First-principles data

compound  symmetry  case  functional  remark  result
m-O2Zr  -  N_O center, O site with 3 Zr ligands, mean bond length 2.09 Å, net spin moment 0 μB when the charge is +5 and 1 μB when it is +4  DD-r²SCAN  it has rearranged away from the named sites  mass-weighted structural difference ΔQ = (Σ mi ΔR_i²)^½ between charge states +5 and +4 2.25 amu^½ Å; ΔR_max between charge states +5 and +4 0.24 angstrom
zinc-blende GaAs  F-43m  S on As's site next to a vacancy of Ga, net spin 1 μB at charge -1 and 0 μB at charge -2  r2SCAN  -  mass-weighted structural difference ΔQ = (Σ mi ΔR_i²)^½ between charge states -1 and -2 2.18 amu^½ Å; ΔR_max between charge states -1 and -2 0.09 angstrom
HfO4Zr  Pc  Fe_Hf center, net magnetization 6 μB (q = 0), 5 μB (q = -1)  DD-r²SCAN  the same atoms are lower as another defect; the spin is unsure  mass-weighted structural difference ΔQ = (Σ mi ΔR_i²)^½ between charge states 0 and -1 3.06 amu^½ Å; ΔR_max between charge states 0 and -1 0.21 angstrom
HfO4Si  I4_1/amd  Mn_Hf center, net magnetization 5 μB (q = +2), 4 μB (q = +1)  DD-r²SCAN  the spin is unsure  mass-weighted structural difference ΔQ = (Σ mi ΔR_i²)^½ between charge states +2 and +1 5.12 amu^½ Å; ΔR_max between charge states +2 and +1 0.78 angstrom
C  Fd-3m  Cl on C's site, net spin 2 μB at charge +1 and 3 μB at charge 0  HSE06  the spin is unsure  mass-weighted structural difference ΔQ = (Σ mi ΔR_i²)^½ between charge states +1 and 0 1.33 amu^½ Å; ΔR_max between charge states +1 and 0 0.14 angstrom
zinc-blende CdTe  -  Mo_Cd center, net magnetization 2 μB (q = +2), 3 μB (q = +1)  HISS  -  mass-weighted structural difference ΔQ = (Σ mi ΔR_i²)^½ between charge states +2 and +1 6.20 amu^½ Å; ΔR_max between charge states +2 and +1 0.24 angstrom
β-N4Si3  P6_3/m  O_i–O_i, overall spin moment 0 μB when the defect charge is 0, 1 μB when it is -1, metastable arrangement when it is 0  r2SCAN  -  mass-weighted structural difference ΔQ = (Σ mi ΔR_i²)^½ between charge states 0 and -1 2.02 amu^½ Å; ΔR_max between charge states 0 and -1 0.27 angstrom
vacant oxygen site near the boundary between the Al2O3 overlayer and arsenic-terminated In0.5Ga0.5As(001)  -  1.3 Å into the amorphous Al2O3 from interface 2, the lower As-terminated (001) face of In0.5Ga0.5As against Al2O3, at a site bonded to 3 Al  HSE06  one site in one model; includes a wider rearrangement of the stack; not converged with the cell's size; a lower structure may be missing; this method missed its lab check; includes rebonding  mass-weighted atomic displacement on charge capture or emission, ΔQ (+2/0) 25.8 amu^½ Å
bixbyite In2O3  Ia-3  Ru on In's site, on the In site with 6 O neighbours at a mean 2.18 Å, net spin 3 μB at charge +2 and 2 μB at charge +1  HISS  -  mass-weighted structural difference ΔQ = (Σ mi ΔR_i²)^½ between charge states +2 and +1 1.56 amu^½ Å; ΔR_max between charge states +2 and +1 0.10 angstrom
wurtzite GaN  P63mc  Ca on Ga's site next to a vacancy of Ga, net spin 1 μB at charge -1 and 2 μB at charge -2, in a metastable form at charge -2  DD-r²SCAN  one charge is never the lowest (negative U); the pair isn't bound at some charges  mass-weighted structural difference ΔQ = (Σ mi ΔR_i²)^½ between charge states -1 and -2 3.24 amu^½ Å; ΔR_max between charge states -1 and -2 0.32 angstrom
4H-CSi  -  P_Si–V_Si, Si(h) and Si(k) sites, total magnetization 2 μ_B (q = -1) and 1 μ_B (q = -2)  r2SCAN  -  mass-weighted structural difference ΔQ = (Σ mi ΔR_i²)^½ between charge states -1 and -2 0.63 amu^½ Å; ΔR_max between charge states -1 and -2 0.05 angstrom
A-type La2O3  -  C_O center, overall spin moment 0 μB when the defect charge is +4, 1 μB when it is +3, metastable arrangement when it is +3  HISS  it has rearranged away from the named sites; one charge is never the lowest (negative U)  mass-weighted structural difference ΔQ = (Σ mi ΔR_i²)^½ between charge states +4 and +3 3.43 amu^½ Å; ΔR_max between charge states +4 and +3 0.14 angstrom
diamond cubic Si  Fd-3m  C_Si–Cr_i, overall spin moment 5 μB when the defect charge is +1, 4 μB when it is 0, metastable arrangement when it is +1  r2SCAN  the pair isn't bound at some charges  mass-weighted structural difference ΔQ = (Σ mi ΔR_i²)^½ between charge states +1 and 0 5.51 amu^½ Å; ΔR_max between charge states +1 and 0 0.52 angstrom
indium on the aluminum site near the interface of a-Al2O3 on a-InGa3Zn2O8  -  d = 0.0 Å from interface 2 into a-InGa3Zn2O8, local coordination 4 × O  HSE06  one site in one model; involves a charge at which the stack's own anions bond to each other; not converged with the cell's size; this method missed its lab check; includes rebonding  mass-weighted atomic displacement on charge capture or emission, ΔQ (+2/0) 10.0 amu^½ Å
wurtzite AlN  P6_3mc  Al_i center, net magnetization 1 μB (q = +2), 0 μB (q = +1)  r2SCAN  one charge is never the lowest (negative U)  mass-weighted structural difference ΔQ = (Σ mi ΔR_i²)^½ between charge states +2 and +1 3.72 amu^½ Å; ΔR_max between charge states +2 and +1 0.47 angstrom
Ga_Si substitutional defect near the SiO2/Al0.25Ga0.75N interface, polar-face model  -  6.0 Å deep in a-SiO2 beyond interface no. 1 (metal-polar Al0.25Ga0.75N(0001)), site bound to 4 O  HSE06  one site in one model; involves a charge at which the stack's own anions bond to each other; this method missed its lab check; includes rebonding  mass-weighted atomic displacement on charge capture or emission, ΔQ (+1/0) 6.1 amu^½ Å
zinc-blende InP  F-43m  Ta on In's site, net spin 1 μB at charge +1 and 2 μB at charge 0  r2SCAN  -  mass-weighted structural difference ΔQ = (Σ mi ΔR_i²)^½ between charge states +1 and 0 1.36 amu^½ Å; ΔR_max between charge states +1 and 0 0.04 angstrom
alpha-Al2O3  -  C_Al–V_O, overall spin moment 0 μB when the defect charge is +1, 1 μB when it is 0, metastable arrangement when it is 0  r2SCAN  one charge is never the lowest (negative U)  mass-weighted structural difference ΔQ = (Σ mi ΔR_i²)^½ between charge states +1 and 0 1.44 amu^½ Å; ΔR_max between charge states +1 and 0 0.16 angstrom
rutile (O2Ti)  -  Os_Ti center, net magnetization 0 μB (q = +4), 1 μB (q = +3)  DD-r²SCAN  an unsure charge correction; depends on the cell's size  mass-weighted structural difference ΔQ = (Σ mi ΔR_i²)^½ between charge states +4 and +3 1.54 amu^½ Å; ΔR_max between charge states +4 and +3 0.09 angstrom
zinc-blende BN  -  V_N center, net magnetization 0 μB (q = +1), 1 μB (q = 0)  DD-r²SCAN  -  mass-weighted structural difference ΔQ = (Σ mi ΔR_i²)^½ between charge states +1 and 0 1.12 amu^½ Å; ΔR_max between charge states +1 and 0 0.14 angstrom
monoclinic HfO2  P21/c  interstitial W, net spin 1 μB at charge +3 and 0 μB at charge +2  HSE06  -  mass-weighted structural difference ΔQ = (Σ mi ΔR_i²)^½ between charge states +3 and +2 2.56 amu^½ Å; ΔR_max between charge states +3 and +2 0.10 angstrom
alpha-quartz GeO2  P3_121  Hf_Ge center, net magnetization 1 μB (q = +1), 0 μB (q = 0)  HSE06  -  mass-weighted structural difference ΔQ = (Σ mi ΔR_i²)^½ between charge states +1 and 0 2.94 amu^½ Å; ΔR_max between charge states +1 and 0 0.19 angstrom
alpha-quartz O2Si  -  Al_Si–C_Si, net magnetization 2 μB (q = +1), 1 μB (q = 0)  HISS  -  mass-weighted structural difference ΔQ = (Σ mi ΔR_i²)^½ between charge states +1 and 0 2.25 amu^½ Å; ΔR_max between charge states +1 and 0 0.20 angstrom
sinoite (N2OSi2)  -  Mn_Si center, net magnetization 2 μB (q = +1), 3 μB (q = 0)  HISS  -  mass-weighted structural difference ΔQ = (Σ mi ΔR_i²)^½ between charge states +1 and 0 1.71 amu^½ Å; ΔR_max between charge states +1 and 0 0.27 angstrom
interstitial oxygen close to the interface of a-HfO2 on 1L WS2  -  0.3 Å into the monolayer WS2 from interface 1, bonded to 3 Hf at charge +1, bonded to 3 Hf at charge -2  HSE06+D3(BJ)  one site in one model; one charge is only metastable; includes a wider rearrangement of the stack; the defect moves or rebonds away from this site; not converged with the cell's size; its depth differs with its charge; this method missed its lab check; includes rebonding  mass-weighted atomic displacement on charge capture or emission, ΔQ (0/-1) 15.4 amu^½ Å
tetragonal SrTiO3  I4/mcm  Re on Ti's site, net spin 0 μB at charge +3 and 1 μB at charge +2  r2SCAN  depends on the cell's size; may include a distortion of the host itself  mass-weighted structural difference ΔQ = (Σ mi ΔR_i²)^½ between charge states +3 and +2 1.57 amu^½ Å; ΔR_max between charge states +3 and +2 0.08 angstrom
zinc-blende GaP  F-43m  P_Ga center, net magnetization 1 μB (q = +1), 0 μB (q = 0)  DD-r²SCAN  -  mass-weighted structural difference ΔQ = (Σ mi ΔR_i²)^½ between charge states +1 and 0 6.88 amu^½ Å; ΔR_max between charge states +1 and 0 1.11 angstrom
2H-Se2W  -  V_Se center, net magnetization 0 μB (q = 0), 1 μB (q = -1)  r2SCAN  -  mass-weighted structural difference ΔQ = (Σ mi ΔR_i²)^½ between charge states 0 and -1 2.24 amu^½ Å; ΔR_max between charge states 0 and -1 0.09 angstrom
monoclinic Ga2O3  -  Fe_Ga–H_i, Ga site with 6 O ligands, mean bond length 2.00 Å, net spin moment 4 μB when the charge is +2 and 5 μB when it is +1  r2SCAN  the pair isn't bound at some charges  mass-weighted structural difference ΔQ = (Σ mi ΔR_i²)^½ between charge states +2 and +1 1.92 amu^½ Å; ΔR_max between charge states +2 and +1 0.16 angstrom
vacant oxygen site near the boundary between the HfO2 overlayer and gallium-terminated GaAs(001)  -  0.4 Å into the amorphous HfO2 from interface 2, the lower cation-terminated (001) face of GaAs against HfO2, at a site bonded to 2 Ga + 1 Hf  HSE06  one site in one model; one charge is only metastable; this method missed its lab check; includes rebonding  mass-weighted atomic displacement on charge capture or emission, ΔQ (0/-2) 17.8 amu^½ Å
zinc-blende GeSi  -  V_Ge–O_i, alloy with ordered site occupancy, spin-only moment 0 μ_B at charge state 0, 1 μ_B at charge state -1, higher-energy metastable configuration at charge state -1  DD-r²SCAN  -  mass-weighted structural difference ΔQ = (Σ mi ΔR_i²)^½ between charge states 0 and -1 2.71 amu^½ Å; ΔR_max between charge states 0 and -1 0.17 angstrom
interstitial C atom in the vicinity of the a-Al2O3/a-InGaZn4O7 interface  -  5.7 Å into the amorphous InGaZn4O7 from interface 2, bonded to 3 O at charge +4, bonded to 1 In + 2 O at charge +2  HSE06  one site in one model; one charge is only metastable; includes a wider rearrangement of the stack; not converged with the cell's size; an unsure charge correction; its depth differs with its charge; this method missed its lab check; includes rebonding  mass-weighted atomic displacement on charge capture or emission, ΔQ (+4/+3) 27.4 amu^½ Å